DFT results

| crystal | space group | system | theory | remark | result | experiment |
|---|---|---|---|---|---|---|
| cubic In7 P8 Y1 | F-43m | - | DFT (r2SCAN) | - | computed E<sub>g</sub> (direct) 1.18 eV | - |
| trigonal Br1 Ge1 Si1 | P-3m1 | - | DFT (r2SCAN) | - | CBM effective mass 0.25 m_e | - |
| Li2AgBiBr6 | C2 | - | r²SCAN+rVV10 | - | volume per atom 27 Å3/atom | - |
| vacancy-ordered double perovskite rubidium hafnium chloride | - | start: r²SCAN | G0W0 from r²SCAN | - | smallest direct quasiparticle gap from G0W0 on top of r2SCAN 7.07 eV; direct QP gap minus fundamental QP gap (G_0W_0 from r2SCAN) 0.00 eV | - |
| monoclinic ordered Mg<sub>0.2</sub>Zn<sub>0.8</sub>Ag | C2/m | - | DFT (r2SCAN) | - | solar absorption efficiency of a flat surface 23 %; −ε′/ε″ (633 nm) 0.99; R(633 nm) 75 %; visible light transmittance of a film 10 nm thick 20 %; reflectance difference between polarizations at 633 nm 5 points; plasma frequency anisotropy ω<sub>p</sub>,mid/ω<sub>p</sub>,max along the principal axes 0.98 | - |
| Cs3InF6 | Fm-3m | - | DFT (r2SCAN) | without LO-TO splitting | top zone-centre optical mode 509 cm⁻¹ | - |
| B8 aluminum phosphide | - | - | DFT (r2SCAN) | - | formation enthalpy -0.4 eV/atom | AlP (sphalerite, F-43m): formation enthalpy = -166.6 kJ/mol |
| Ge2P2S | Cmc21 | - | DFT (r2SCAN) | - | net magnetization 0.0 Bohr magnetons per atom | - |